TiTaNb2N4 (space group P4mm) was studied in r2SCAN, where its N(E) within ~0.2 eV of EF equals 0.425 states/eV per atom.
FeCo5(10-10) surface (space group P-3m1, trigonal) (film 10.2 angstroms in thickness) was studied in PBEsol+DMFT (remark: doubtful: the cells may differ in a second way, such as a distortion that only some of them made, so their differences needn't come from the stated change), where its largest local d moment surviving at long times in the paramagnet equals 2.208 Bohr magnetons and its largest instantaneous d-shell magnetic moment equals 2.548 Bohr magnetons.
NiAgCu2Al6(010) surface (space group Cm, monoclinic) (film 6.2 angstroms in thickness) was studied in optPBE-vdW, where its E_vac − EF equals 4.68 eV.
Within mTASK, Hf2SSe3 (space group Pmn21) is found to have a me* of 0.59 m0.
Within r2SCAN, La4CoCl5 (space group C2/m, monoclinic) is found to have a shortest nearest-neighbor distance of 2.384 Å.
Within LDA, AgCo3CuAl3 (space group P4mm, tetragonal) is found to have a N(E) within ~0.4 eV of EF of 0.799 states/eV per atom, a spin polarisation in the vicinity of the Fermi level of -48.94 % and a maximum spin magnetic moment on a single atom of 1.535 Bohr magnetons.
Within PET-OMat-S (machine-learned potential), Zr2Rh2In(100) surface (space group P4/mbm, tetragonal) (film 11.2 angstroms in thickness) is found to have a surface energy σ of 1.58 J m-2.
Within r2SCAN, the (110) surface of FeNiCu2 (space group P4mm) (7.1 Å film) is found to have an E_vac − EF of 4.55 eV.